crystal & case & theory & remark & maximum zone-center phonon frequency (no LO-TO splitting) [cm⁻¹] \\
\hline
WC-type MoN & +1.5% (0001) biaxial strain & DFT (PBEsol) & without LO-TO splitting & 488 \\